HSE06 gives a Si vacancy near the interface of SiO2 on 4H-SiC(1-100) (3.7 Å into the 4H-SiC from interface 1, at a site bonded to 4 C) (remark: one site in one model; shallow levels aren't counted; the defect moves or rebonds away from this site) a q(EF = E_VBM), 4H-SiC of 2 e and a stable charge state at the CBM of 4H-SiC of -3 e.